Computed values

Within DFT (r2SCAN), Ti at the Σ3 (112)[1-10] symmetric tilt grain boundary in bcc W (one solute atom per 0.74 nm²) (remark: not checked against measurements) is found to have a free-surface segregation energy from a substitutional site in bulk W (negative if bound) (solute at its most stable site on either fracture surface) of -0.31 eV.